Calculated properties

NbMoCN (P3m1) (-1.2% biaxial strain in the (0001) plane) was studied in GGA-PBE, where its density of electronic states g(E) within roughly 0.2 eV on either side of the Fermi level equals 0.277 states/eV per atom, its elastic strain energy equals 6.502 meV atom⁻¹ and its average in-plane stress (tensile positive) equals -8.067 GPa. Within SevenNet-l3i5 (machine-learned potential), ReSeS (P-6m2) (remark: doubtful: it includes the strain energy of another functional's geometry) is found to have a ΔE_f of -0.17 eV per atom. Within HSEsol, Pb5STe4 (I4/mmm, no. 139) (at 3 GPa) is found to have a computed VBM–CBM gap of 0.43 eV. Within PET-MAD-S 1.6 (machine-learned potential), Pt (Fm-3m) is found to have an E − E_hcp of -54.89 meV atom⁻¹. Within DFT-LDA, C (R-3m, no. 166) (+1% uniaxial strain along [11-20]) (remark: without LO-TO splitting) is found to have a highest optical phonon frequency at Γ of 1623 1/cm. When unstrained C (diamond, Fd-3m) is measured, the highest zone-centre phonon is 1332 cm⁻¹ (single crystal, Raman). Within r²SCAN, GeO16TiZr6 (C2, no. 5) is found to have a volume of 11.1 A^3/atom. LaNaO6Ti2 (Cmmm, no. 65) was studied in HSEsol, where its computed min. direct gap equals 3.401 eV. Within GGA-PBE, AlFe2V (Fm-3m, no. 225) (+1% biaxial strain in the (110) plane) (remark: without LO-TO splitting) is found to have a highest optical phonon frequency at Γ of 374 1/cm.